3R-copper indium oxide(10-10) surface (film thickness 4.8 Å) was studied in PBE, where its surface energy equals 1.28 J/m². The (11-20) surface of Sn5SSe4 (R-3m) (8.4 Å film) was studied in PET-OMAD-S (machine-learned potential), where its surface energy equals 0.29 J/m². rhombohedral Ge2Si3C3Sn2(11-20) surface (R3m) (film thickness 7.3 Å) was studied in PBE, where its surface energy equals 0.78 J/m². monoclinic GeSiN2O(100) surface (P2_1) (film thickness 9.6 Å) was studied in SevenNet-l3i5 (machine-learned potential), where its surface energy equals 1.67 J/m².